First-principles data

Calculations on a full inhibitor layer of CF3C2H4SH (bound by CF3C2H4SH + OH* → C3H4SF3* + H2O) on amorphous Al2O3 surface with an OH density of 7.2 nm⁻² (1.11 nm² surface unit cell, packing density 2.7 molecules/nm²) with r2SCAN+rVV10 (remark: one patch of a glass that a learned potential made; the full layer is unfavourable at 200 °C and 100 Pa; the slab has a lower form) yield an average S-Al bond length to the surface of 2.30 Å, an average F-Al bond length to the surface of 2.31 Å, a mean charge of a molecule's largest adsorbed fragment from Bader analysis of -0.77 e and a dipole moment change per cell with respect to the uninhibited surface (positive end outward = positive) of -0.63 e Å.